{"compound": "monoclinic Cu2PdPt8", "space_group": "C2/m", "method": "r2SCAN meta-GGA", "palladium 4d density of states at the Fermi energy per eV per palladium atom": 1.17, "platinum 5d density of states at the Fermi energy per eV per platinum atom": 1.23, "copper 3d density of states at the Fermi energy per eV per copper atom": 0.37}